Calculated properties

Compound, Symmetry, Functional, ΔEf [eV per atom]
HgGa2Cl8, C2/m, r²SCAN+rVV10, -1.23
Ag2Au5Zn4, #2, DFT-r2SCAN, -0.10
K4TlCe3Se8, #166, r²SCAN+rVV10, -1.70
HfNiSb, F-43m, DFT-r2SCAN, -0.57
CaRh2GaSi, #107, DFT-r2SCAN, -0.93
Pd7InSb2As2, #139, DFT-r2SCAN, -0.40
BaSr4In5, P4/mmm, DFT-r2SCAN, -0.54
Ni2PtNpO8, Cmmm, r²SCAN+U, -1.60
SrFeCmRuO6, Pc, r²SCAN+U, -2.41
Ti5Co4Pd, #123, DFT-r2SCAN, -0.42
Pd2SbTe3, #164, DFT-r2SCAN, -0.31
AcAlNpO6, #149, r²SCAN+U, -3.31
C5H8O7P2S2, #15, r²SCAN+rVV10, -0.89
CaInNpCl6, #163, r²SCAN+rVV10, -2.20
LaMg3Rh4, #123, DFT-r2SCAN, -0.50
Li3Tb3ZrS8, R-3m, DFT-r2SCAN, -2.06